[r2SCAN+rVV10] polar orthorhombic ZrO2 (space group 29) with cation-site Y at 12.5% and compensating O vacancies on 3.12% of the O sublattice, clamped to the polar phase's (111) plane at 0% biaxial strain, in its own lowest orientation, one quasi-random Zr28Y4O62 cell: ECN of Y = 6.8, mean interatomic distance from Y to its bonded neighbors = 2.298 angstrom, ECN of Zr = 6.5, mean interatomic distance from Zr to its bonded neighbors = 2.138 angstrom, ECN of O = 3.3, mean interatomic distance from O to its bonded neighbors = 2.150 angstrom
[r2SCAN+rVV10] polar orthorhombic (Pca21) HfO2 with Y on 12.5% of the cation sites and Mo on 6.25% of the cation sites, stress-free, one quasi-random Hf26Y4Mo2O64 cell: ECN of Y = 6.7, mean interatomic distance from Y to its bonded neighbors = 2.261 angstrom, ECN of Hf = 6.6, mean interatomic distance from Hf to its bonded neighbors = 2.128 angstrom, ECN of Mo = 5.2, mean interatomic distance from Mo to its bonded neighbors = 1.907 angstrom